Calculated properties

Within r²SCAN+U+rVV10, Rb2TlCrBr6 (space group P21/c) is found to have a number of electrons in occupied 4p states per Rb atom of 6.0, a VBM-referenced center of mass of the occupied Rb 4p partial DOS of -9.55 eV, a number of electrons in occupied 6s states per Tl atom of 1.9, a VBM-referenced center of mass of the occupied Tl 6s partial DOS of -3.45 eV, a number of electrons in occupied 6p states per Tl atom of 0.9 and a number of electrons in occupied 3d states per Cr atom of 4.5.